compound  case  functional  remark  result
breakup of surface-bound (CH3)2NNH2 into adsorbed N(CH3)2 and NH2 fragments on the (110) face of molybdenum already carrying 2.9 (CH3)3CN per square nanometer  1.75 nm² cell  RPBE//rev-vdW-DF2  the clean surface's cell may differ in width  ΔETS relative to the clean surface (gas-phase reference for both) 2.10 eV
the reaction TiF2* → TiF* + F* on Al-terminated Al3Ti(110) precovered with 10.7 C per nm²  1.4 nm² cell  harmonic transition-state theory on RPBE//rev-vdW-DF2  the surface itself rearranges; the layer rearranges into a lower form than its reference; an adsorbed state may be short-lived; the layer has a lower arrangement that the search missed; the saddle has no imaginary mode on a rigid slab; counts from the reactant's rearranged layer; the top may be too high, as its layer is in a higher form than the reactant's; may include a further rebuilding of the surface; the saddle is mainly another motion than the bond's breaking  200 °C forward rate constant, log10(k/s⁻¹) 9.2; 300 °C forward rate constant, log10(k/s⁻¹) 9.8; 400 °C forward rate constant, log10(k/s⁻¹) 10.3
body-centered cubic Nb  vacancy-palladium pair (Va_Nb–Pd_Nb), in the lowest form on its migration path  DFT-PBEsol  this method missed its lab check  minimum principal component of the elastic dipole tensor (positive = expansive) -13.6 eV; intermediate eigenvalue of the elastic dipole tensor (positive for lattice expansion) -13.6 eV; largest eigenvalue of the defect force-dipole tensor (positive when the defect expands the lattice) -11.3 eV
first transition state in the aqueous cleavage of the Si-O bond of Si(OH)F2-OH by HF with H3O⁺  3 further explicit waters, etchant at 1 mol/L, its parts already together, associative path; at this point: Si-F forms and H transfer  B3LYP-D4/C-PCM  -  Si-O bond distance (bond to the leaving group) 1.631 Å; magnitude of the imaginary wavenumber 225 cm⁻¹; Si-F distance (forming bond) 2.274 Å; angle θ between the incipient bond and the bond to the leaving group (LG) 82 deg